Calculated properties

Task: estimate the r²SCAN result for KScSe2 (space group P63/mmc).
Answer: total magnetic moment per atom 0.00 Bohr magnetons per atom

Task: estimate the r²SCAN result for PaInO₄ (space group #15).
Answer: total magnetic moment per atom 0.00 Bohr magnetons per atom